Calculated properties

Q: What does WC give for the B2 PtAl(110) surface (thickness t = 10.9 Å)?
A: The DOS within ~0.2 eV of EF is 0.402 states/eV per atom.

Q: What does DFT (PBEsol) give for the YMnAs2(100) surface (P4/nmm) (thickness t = 7.7 Å)?
A: The DOS within ~0.2 eV of EF is 0.624 states/eV per atom, the spin polarization near EF is -3.27 % and the largest local magnetic moment (spin contribution) is 2.689 Bohr magnetons.